Simulation summary

formula & system & method & remark & result \\
\hline
P_Si at the NiSi(010)/Si(001) interface & 1.69×10¹⁴ per cm² & r2SCAN & an idealized interface; this method failed its lab check & E(Si site, interior of Si) − E(main interface site) 0.74 eV; relative energy (Si site in the 7th atomic layer of Si vs. main interface site) 0.64 eV; site energy when replacing a host atom in the third silicon atomic layer, with the main interface site taken as zero 0.29 eV; E(Si site, 2nd atomic layer of Si) − E(main interface site) 0.18 eV; substitutional impurity energy in the first atomic plane of silicon, referenced to the principal interfacial site 0.19 eV; relative energy E$_{rel}$ at the silicon site in the 1st atomic plane of NiSi (main interface site taken as zero) 0.00 eV \\
NiSi(001) contact to Si(001) with antimony substituted for silicon at the interface & 1.12×10¹⁴ per cm² & HSE06 & the contact is strongly strained; a lone dopant may differ; an idealized interface; the same calculation in r2SCAN failed its lab check & E(Si site, interior of Si) − E(main interface site) 1.29 eV; site energy when replacing a host atom in the third silicon atomic layer, with the main interface site taken as zero 0.43 eV; E(Si site, 2nd atomic layer of Si) − E(main interface site) 0.00 eV; substitutional impurity energy in the first atomic plane of silicon, referenced to the principal interfacial site 0.02 eV; E(Si site, bulk NiSi) − E(main interface site) 1.60 eV \\
B in place of Ge at the interface of GeO2 on Ge(001) & 1.55×10¹⁴ per cm² & HSE06 & energies inside the insulator are largely the cost of charging the slab; a lone dopant may differ; an idealized interface; this method failed its lab check & E(Ge site, interior of Ge) − E(main interface site) 2.44 eV; ΔE$_{site}$ (Ge-substitutional, at interface, main interface site = 0) 0.00 eV \\
NiSi(001) contact to Si(001) with germanium substituted for silicon at the interface & 1.12×10¹⁴ per cm² & HSE06 & the contact is strongly strained; an idealized interface; the same calculation in r2SCAN failed its lab check & E(Si site, interior of Si) − E(main interface site) 0.08 eV; site energy when replacing a host atom in the third silicon atomic layer, with the main interface site taken as zero 0.03 eV; E(Si site, 2nd atomic layer of Si) − E(main interface site) 0.02 eV; substitutional impurity energy in the first atomic plane of silicon, referenced to the principal interfacial site 0.00 eV; E(Si site, bulk NiSi) − E(main interface site) 0.46 eV \\